Simulation summary

r2SCAN+rVV10 run on fluorinated anatase TiO2(101), with 5.2 terminal F and 5.2 bridging F per nm², after adsorbing 5.2 HF per nm², 1.16 nm² cell (remark: a rebuilt layer, which a real surface needn't reach; from a provisional projection) finished: mean ICOHP of the intact back bonds to Ti before the modification (surface O bonded to 1 H of the added atoms) = -3.74 eV, mean ICOHP of the intact back bonds to Ti after the modification (surface O bonded to 1 H of the added atoms) = -3.72 eV